Computed values

1. Br3IO2Ru2 (P1): r2SCAN+rVV10 density 5.793 g/cm^3, ⟨dNN⟩ 2.207 angstrom, a-axis lattice constant 3.677 angstrom, cell length b 6.722 angstrom, c 7.565 angstrom, average nearest-neighbor distance at the 2-coordinate Ru site 1.839 angstrom
2. Au2PtZn3 (P4/mmm), constrained to the NiAu2Zn3 lattice: HSE06 electronic density of states near the Fermi level (within about 0.2 eV) 0.230 states/eV per atom
3. ordered Sc0.8Ga0.2N (C2/m): PBEsol ΔEf -1.65 eV/atom
4. HfMn3Ti2V6 (Immm): PET-OMat-S (machine-learned potential) ΔEf -0.14 eV/atom
5. CuLi2 (I4/mmm): HSE06 electronic density of states near the Fermi level (within about 0.2 eV) 0.328 states/eV per atom, Fermi-surface average of vF 8.014 10⁵ m/s
6. Ca2Pd3Sb (R-3m): TM ΔEf -0.76 eV/atom
7. Ti2Nb4CN5 (P3m1): TM total magnetic moment per atom 0.11 μB per atom
8. Ag5AlF8 (C2/m): r²SCAN (remark: doubtful) directional harmonic mean hole mass ⟨1/mh*⟩⁻¹ 3.387 m0